First-principles data

Crystal & Symmetry & System & Theory & Calculated VBM–CBM gap [eV] & experimental value \\
\hline
Zr2Ti2Mn3Rh & P4mm, no. 99 & 2 + 2 superlattice & LDA & 0.00 & - \\
aluminum diboride & P6/mmm, no. 191 & - & HSE06 & 0.00 & - \\
Gd2B3C2 & Cmmm, no. 65 & - & HISS & 0.00 & - \\
CsRbMgCdSb2 & Pmm2, no. 25 & 1 + 1 superlattice & GGA-PBEsol & 0.22 & - \\
YZrCoNiAl & Pmm2, no. 25 & 1 + 1 superlattice & HSE06 & 0.00 & - \\
chalcopyrite zinc tin arsenide & - & - & HSE06 & 0.70 & band gap = 0.67 eV \\
LiRuNiGa & F-43m, no. 216 & - & LDA & 0.00 & - \\
NaSrZnBi & F-43m, no. 216 & - & LDA & 0.24 & - \\
BaCaSTe & P21/m, no. 11 & - & HSE06 & 2.17 & - \\
Ca2Ni3CuGe2 & P3m1, no. 156 & - & GGA-PBEsol & 0.00 & - \\
Y3ZrIr2Rh2 & P4/mmm, no. 123 & 4 + 4 superlattice & LDA & 0.00 & - \\
ZrTiSe2H2Br2 & R3m & 2 + 2 superlattice & HSE06+D3 & 1.86 & - \\